crystal  space group  functional  ΔEf [eV/atom]
Ir6BeZnGa4  P4mm  r2SCAN  -0.47
ZnGa2TeSe3  P1  r2SCAN+rVV10  -0.67
Cd4Ca13O17  P4/mmm  LAK  -2.73
Hf6Pd4Pt4Al3Sn3  P-4m2  r2SCAN  -0.96